DFT results

## monoclinic ordered AlAs0.25Sb0.75 in #7
r2SCAN meta-GGA results
directionally averaged hole effective mass (harmonic mean): 0.229 m0
E − E(I-42m ordering): 4.329 meV atom⁻¹

## monoclinic C5H8O3 in #15
r²SCAN+D3(BJ) results
directionally averaged hole effective mass (harmonic mean): 2.731 m0